Ti2MnCo in Fm-3m, W substituting for Ti, 1 in 16 by DFT-PBEsol → a-axis length 5.860 Å, average distance from the impurity site to the 8 nearest atoms 2.527 Å, per-atom volume change ΔV/V_0 0.406 %
Ge5Si9 in C2 by DFT-PBE → a-axis length 12.46 Å, lattice parameter b 5.571 Å, length of lattice vector c 8.809 Å, angle between the a and c axes of the conventional cell 98.13 °
In3P2As in P3m1, Zn_In (next to 1 As and 3 P), 16.7% Zn doping by DFT-PBEsol → a-axis length 4.138 Å, length of lattice vector c 10.14 Å, average distance from the impurity site to the 4 nearest atoms 2.443 Å, per-atom volume change ΔV/V_0 -4.246 %
delta3-MoN by DFT (r2SCAN) → a-axis length 5.749 Å, length of lattice vector c 5.640 Å; vs experiment: a = 5.725, c = 5.608 Å (hexagonal, N superlattice)
ZnSb2O4 in P42/mbc by DFT (r2SCAN) → a-axis length 8.537 Å, length of lattice vector c 5.958 Å; vs experiment: a = 8.491, c = 5.92 Å (Pb3O4 type)
InAlPSb in Cm, Hg_In, 25% Hg-doped, at a (11-20) biaxial strain of +2.25% (ordered structure's axes) by DFT-PBEsol → a-axis length 7.523 Å, lattice parameter b 4.122 Å, length of lattice vector c 7.124 Å, average distance from the impurity site to the 4 nearest atoms 2.631 Å, per-atom volume change ΔV/V_0 -1.537 %
orthorhombic HgO, P_O, 1 in every 16 substituted by r2SCAN+D3(BJ) → a-axis length 6.709 Å, lattice parameter b 5.516 Å, length of lattice vector c 3.611 Å, average distance from the impurity site to the 2 nearest atoms 2.333 Å, per-atom volume change ΔV/V_0 2.780 %
PbBr2 (lead bromide), free-standing 2D crystal by DFT-PBE → a-axis length 4.490 Å, out-of-plane distance between the outermost atoms 3.328 Å
Fe in Fm-3m, Cu_Fe, 1 in every 27 substituted by DFT-PBEsol (remark: doubtful: the cells may be in different spin or electronic states, so their differences needn't come from the stated change) → a-axis length 3.434 Å, average distance from the impurity site to the 12 nearest atoms 2.474 Å, per-atom volume change ΔV/V_0 2.582 %
TaNbN2 (tantalum niobium nitride) in P-6m2, Hf_Nb, 1 in every 9 substituted by DFT-PBE → a-axis length 2.962 Å, length of lattice vector c 5.785 Å, average distance from the impurity site to the 6 nearest atoms 2.265 Å, per-atom volume change ΔV/V_0 0.469 %
SiGe in Cm by DFT-PBE → a-axis length 13.16 Å, lattice parameter b 3.967 Å, length of lattice vector c 9.713 Å
TlGaSeTe in Fmmm by DFT-PBEsol → a-axis length 6.604 Å, lattice parameter b 11.40 Å, length of lattice vector c 11.73 Å, crystallographic density D_x 7.226 g/cm^3, mean nearest-neighbour distance 2.711 Å, average distance between Te and its 2 nearest neighbours 2.648 Å
HfTa2C3 (hafnium tantalum carbide) in P-3m1 by DFT (r2SCAN) → a-axis length 3.196 Å, length of lattice vector c 7.817 Å
willemite-II Si3N4, C_N, 6.25% C doping by DFT-PBE → a-axis length 6.534 Å, average distance from the impurity site to the 3 nearest atoms 1.834 Å, per-atom volume change ΔV/V_0 1.199 %
SnGeSi in P3m1, Ga_Sn (next to 3 Ge and 1 Si), 25% Ga doping by DFT (r2SCAN) → a-axis length 4.099 Å, length of lattice vector c 10.22 Å, average distance from the impurity site to the 4 nearest atoms 2.482 Å, per-atom volume change ΔV/V_0 -3.723 %
ZrSe2 (zirconium selenide) in Pca2_1, Y_Zr, 1 in every 8 substituted by DFT-PBEsol → a-axis length 6.661 Å, lattice parameter b 6.342 Å, length of lattice vector c 6.458 Å, average distance from the impurity site to the 7 nearest atoms 2.846 Å, per-atom volume change ΔV/V_0 1.585 %
ZnGeN2 in R3m by DFT-PBEsol → a-axis length 3.183 Å, length of lattice vector c 15.76 Å, crystallographic density D_x 5.982 g/cm^3, mean nearest-neighbour distance 1.873 Å, minimum interatomic distance 1.780 Å
Sn2SeTe in R-3m, Bi_Se, 1 in every 7 substituted by DFT-PBE → a-axis length 4.417 Å, length of lattice vector c 21.81 Å, average distance from the impurity site to the 6 nearest atoms 3.120 Å, per-atom volume change ΔV/V_0 1.664 %
Zr3HfSe8 (zirconium hafnium selenide), Br_Se (site 2 of 6) in a sheet, 1 in every 24 substituted by DFT (r2SCAN) → a-axis length 3.798 Å, lattice parameter b 10.73 Å, out-of-plane distance between the outermost atoms 6.122 Å, average distance from the impurity site to the 4 nearest atoms 2.921 Å, per-atom area change ΔA/A_0 0.769 %
CsRbClI in R3m by DFT-PBE → a-axis length 5.115 Å, length of lattice vector c 25.46 Å, crystallographic density D_x 3.287 g/cm^3, mean nearest-neighbour distance 3.545 Å, minimum interatomic distance 3.459 Å
Mg3CdZn2O6 in P3m1, N substituting for O (next to 3 Cd and 1 Mg), 16.7% N by DFT (LDA) → a-axis length 3.251 Å, average distance from the impurity site to the 4 nearest atoms 2.106 Å, per-atom volume change ΔV/V_0 0.342 %
CrWN2 in Pmm2, Ta substituting for W, 25% Ta by DFT-PBEsol → a-axis length 2.743 Å, lattice parameter b 2.781 Å, length of lattice vector c 4.787 Å, average distance from the impurity site to the 6 nearest atoms 2.142 Å, per-atom volume change ΔV/V_0 0.759 %
Ca2BiNbO6 in Amm2 by DFT (r2SCAN) → a-axis length 7.421 Å, lattice parameter b 5.958 Å, length of lattice vector c 9.504 Å
Fe-Co-Ni compound Fe2CoNi in P4/mmm, Cu_Co, 25% Cu doping by DFT-PBE → a-axis length 2.930 Å, average distance from the impurity site to the 14 nearest atoms 2.641 Å, per-atom volume change ΔV/V_0 0.567 %